Computed values

Q: What does a learned potential, on a structure that the potential relaxed and DFT didn't give for cesium hafnium telluride (CsHf3Te3) in P63/m, hexagonal?
A: The equilibrium volume V0 from ML force field relaxation only (no DFT relaxation) is 32.15 Å³/atom, the ΔEf with both energy and relaxation from an ML potential instead of DFT is -0.706 eV per atom and the ML-potential decomposition energy (negative if stable, structure relaxed by the potential and not by DFT) is 219 meV atom⁻¹.

Task: estimate the r2SCAN meta-GGA result for the (010) surface of FeSb2 in Pnnm.
Answer: work function φ 4.57 eV

Task: estimate the r2SCAN+rVV10 result for a (10-11) slab of P2Te2S in R-3m, rhombohedral (remark: perhaps lowered by a distortion).
Answer: surface energy γ 0.21 J/m²

Task: estimate the r2SCAN meta-GGA result for a (112) slab of MgHg2 intermetallic in P4/nmm, tetragonal.
Answer: surface energy γ 0.40 J/m²

Q: What does HSE06 hybrid DFT give for Be2GeSiN4 in I-4, tetragonal?
A: The calculated smallest direct gap is 4.83 eV, the calculated band gap including spin-orbit coupling is 4.70 eV, the ρ_calc is 4.17 g/cm³ and the formation energy ΔEcp relative to the most competing phases is 8 meV atom⁻¹.

Q: What does r2SCAN meta-GGA give for the (30-31) surface of Ti3Si in P63/mmc?
A: The surface energy γ is 2.06 J/m².

Q: What does r2SCAN meta-GGA give for Cs4RbSiBiAs2 in P21/m, monoclinic?
A: The net magnetic moment μ is 0.00 μB/atom.

Task: estimate the r2SCAN with independent particles and G0W0's gap, at long wavelengths result for magnesium cadmium selenide (Mg2Cd3Se5) in I-4m2, tetragonal.
Answer: zero-frequency birefringence at the independent-particle level 0.002 and long-wavelength refractive index (IPA) 2.24

Q: What does r2SCAN+U give for BaCuO2(O2) in P-1, triclinic?
A: The compression modulus is 48 GPa.

Q: What does strained cells' levels (r2SCAN, without spin-orbit coupling) give for Rb2GaAlSn4 in P21?
A: The electron deformation potential is 2.2 eV.

Q: What does r2SCAN meta-GGA give for yttrium copper silicide (Y2CuSi3) in P-6m2, hexagonal?
A: The ρ_calc is 4.82 g/cm³, the formation energy ΔEcp relative to the most competing phases is 94 meV atom⁻¹, the crystal binding energy relative to isolated atoms is 5.06 eV per atom and the density of states at the Fermi energy is 0.42 per eV per atom.

Q: What does r2SCAN meta-GGA give for the (100) surface of Nb19Ge5 in P2/m?
A: The surface energy γ is 2.16 J/m².